First-principles data

According to vdW-DF2, Si(nPr)(OMe)3 adsorbed on bare RuO2(110) (coverage 0.85 per nm², intact) has a shortest bond from adsorbate O to surface Ru of 2.28 Å.
According to r2SCAN+rVV10, CF3COOH on p(2×2)-O/Ru(0001), 0.25 ML O in hcp hollows (coverage 0.99 per nm², intact) has a shortest bond from adsorbate O to surface Ru of 2.15 Å, a shortest H-bond donated by the adsorbate (O–H···O, H···acceptor distance) of 1.50 Å, a largest Δr(O–H) upon adsorption of 0.059 Å, a largest Δr(C–O) upon adsorption of -0.049 Å and a largest Δr(C–F) upon adsorption of -0.004 Å.